Compound  Case  Functional  Remark  Result
HCl adsorbed on α-quartz SiO2(10-10) with 7.6 vicinal silanols per nm²  coverage 0.76 per nm², intact  r2SCAN+rVV10  -  E$_{def}$,surf 0.18 eV; adsorbate preparation energy 0.05 eV; adsorbate-surface interaction energy relative to the deformed fragments -0.63 eV; nonlocal vdW term of the adsorption energy -0.10 eV; change in zero-point energy upon adsorption 0.06 eV; highest adsorbate harmonic frequency 2239 cm⁻¹
octafluorocyclobutane adsorbed on Si(100)-(2×1), with one Cl on each dimer atom  coverage 0.85 per nm², intact  r2SCAN+rVV10  -  E$_{def}$,surf 0.00 eV; adsorbate preparation energy 0.00 eV; adsorbate-surface interaction energy relative to the deformed fragments -0.25 eV; nonlocal vdW term of the adsorption energy -0.20 eV
TiCl$_4$ adsorbate on non-crystalline HfO$_2$ with an areal density of 6.7 OH groups per nm²  coverage 0.84 per nm², intact  r2SCAN+rVV10  one small patch, and a learned potential made the glass; a bond of the surface opens  E$_{def}$,surf 4.53 eV; adsorbate preparation energy 2.82 eV; adsorbate-surface interaction energy relative to the deformed fragments -9.61 eV; nonlocal vdW term of the adsorption energy -0.53 eV; change in zero-point energy upon adsorption 0.03 eV; highest adsorbate harmonic frequency 861 cm⁻¹
pyridine adsorbed on fluorinated α-Al2O3(0001), with 15.3 bridging F per nm²  coverage 0.73 per nm², intact  r2SCAN+rVV10  -  E$_{def}$,surf 0.01 eV; adsorbate preparation energy 0.00 eV; adsorbate-surface interaction energy relative to the deformed fragments -0.40 eV; nonlocal vdW term of the adsorption energy -0.28 eV